We ran HSE06 on the (100) facet of AgO<sub>7</sub>Se<sub>2</sub>Ta [Cmcm, no. 63] (outermost layer Se, subsurface O, from the bulk band edges) and found that its ionization energy is 5.86 eV. We ran r2SCAN on the (10-1) facet of CuF<sub>6</sub>Ru [P-1, no. 2] (outermost layer half a layer of F, subsurface 2 F and CuRu, from the bulk band edges) and found that its ionization energy is 7.16 eV. When the (102) facet of Lu<sub>2</sub>MoO<sub>6</sub> [I-42m, no. 121] (outermost layer O (out of LuO<sub>2</sub>), subsurface LuO (out of LuO<sub>2</sub>) and MoO<sub>2</sub>, from the bulk band edges) is calculated with HSE06, the ionization energy is 7.86 eV. Measurements on GaN (P63mc) find an ionisation energy of 7.5 eV (p-type; sum of electron affinity and band gap). When the (100) surface of rock-salt GaN [Fm-3m] (ending in GaN over GaN, from the bulk band edges) is calculated with r2SCAN, the ionization energy is 4.82 eV. We ran r²SCAN+rVV10 on the (001) facet of C<sub>22</sub>H<sub>20</sub>CuN<sub>4</sub>O<sub>6</sub> [P-1, no. 2] (outermost layer H (out of CH), subsurface O, H, CN (out of C<sub>2</sub>N), C, H, C, C (out of C<sub>2</sub>N), H, C (out of CH) and H, from the bulk band edges) and found that its ionization energy is 6.36 eV. When the (101) facet of Ag<sub>3</sub>CuIn<sub>4</sub>Te<sub>8</sub> [P-4, no. 81] (outermost layer AgCu, subsurface 2 Te and Ag, from the bulk band edges) is calculated with HSE06, the ionization energy is 5.37 eV. When the (001) facet of tetragonal strontium magnesium tungstate (outermost layer Sr<sub>2</sub>O<sub>2</sub>, subsurface MgWO<sub>4</sub>, from the bulk band edges) is calculated with r2SCAN, the ionization energy is 4.77 eV. We ran r²SCAN+rVV10 on the (001) facet of Cl<sub>4</sub>Cs<sub>2</sub>Mg [Pnma, no. 62] (outermost layer Cs, subsurface 2 Cl, from the bulk band edges) and found that its ionization energy is 6.76 eV. When the (33-1) facet of MgTe<sub>3</sub>Zn<sub>2</sub> [Cc, no. 9] (outermost layer MgTe3Zn2, subsurface MgTe3Zn2, from the bulk band edges) is calculated with r²SCAN+rVV10, the ionization energy is 5.63 eV. Experimentally, MoO3 (Pnma) has an ionisation energy of 9.5 eV. We ran r2SCAN on the (110) surface of MoO3 [Pna21] (ending in 2 O over Mo2O3, from the bulk band edges) and found that its ionization energy is 8.10 eV. When the (11-20) facet of AlGaSe<sub>6</sub>Zn<sub>3</sub> [R3, no. 146] (outermost layer Zn, subsurface Zn<sub>2</sub>Se<sub>3</sub>, from the bulk band edges) is calculated with HSE06, the ionization energy is 6.42 eV. When the (111) facet of Ba<sub>2</sub>Nb<sub>6</sub>O<sub>21</sub>Te<sub>2</sub> [C2/m, no. 12] (outermost layer O, subsurface O, Te, O, Ba and O, from the bulk band edges) is calculated with r2SCAN, the ionization energy is 7.30 eV. We ran r²SCAN+U on the (10-1) facet of manganese(III) fluoride [C2/c, no. 15] (outermost layer F, subsurface MnF, from the bulk band edges) and found that its ionization energy is 8.02 eV. When the (102) surface of Ag2GaBSe4 [I-4] (ending in 2 Se over Ag2GaBSe, from the bulk band edges) is calculated with r2SCAN, the ionization energy is 5.63 eV. We ran r2SCAN on the (101) facet of BeMgO<sub>4</sub>Zn<sub>2</sub> [I-42m, no. 121] (outermost layer half a layer of Be, subsurface O, from the bulk band edges) and found that its ionization energy is 6.54 eV. When the (10-11) facet of Al<sub>8</sub>Ge<sub>3</sub>Sr<sub>14</sub> [R-3, no. 148] (outermost layer half a layer of Sr, subsurface Al, from the bulk band edges) is calculated with HSE06, the ionization energy is 2.99 eV. When the (111) surface of Cu2HgSiTe2Se2 [Fmm2] (ending in half a plane of Hg over Se, from the bulk band edges) is calculated with r²SCAN+rVV10, the ionization energy is 4.90 eV. We ran HSE06 on the (311) surface of SrSn(PO4)2 [C2/c] (ending in half a plane of O over half a plane of O and O, from the bulk band edges) and found that its ionization energy is 9.12 eV. We ran HSE06 on the (221) facet of ordered Sr<sub>0.25</sub>Ca<sub>0.75</sub>Te [Cmmm, no. 65] (outermost layer SrCaTe<sub>2</sub>, subsurface Ca<sub>2</sub>Te<sub>2</sub>, from the bulk band edges) and found that its ionization energy is 4.83 eV. When the (20-1) facet of Ba<sub>2</sub>O<sub>2</sub>Sb<sub>2</sub>Se<sub>3</sub> [C2/m, no. 12] (outermost layer Se, subsurface Sb, from the bulk band edges) is calculated with r²SCAN+rVV10, the ionization energy is 4.51 eV. We ran r²SCAN+rVV10 on the (001) surface of AuSbTe [C2/c] (ending in Sb over Au, from the bulk band edges) and found that its ionization energy is 4.97 eV. We ran r2SCAN on the (10-11) facet of O<sub>6</sub>RhSrTe [P312, no. 149] (outermost layer O, subsurface O and Te, from the bulk band edges) and found that its ionization energy is 5.96 eV. We ran HSE06 on the (101) facet of As<sub>4</sub>GeZn<sub>2</sub> [Pnma, no. 62] (outermost layer Zn<sub>2</sub>As, subsurface As, from the bulk band edges) and found that its ionization energy is 4.75 eV. When the (100) surface plane of BaCaGa₄O₈ (barium calcium gallium oxide) [Imm2, orthorhombic] (terminated by BaCaO₂ over O, from the bulk band edges) is calculated with r2SCAN, the ionization energy is 5.74 eV.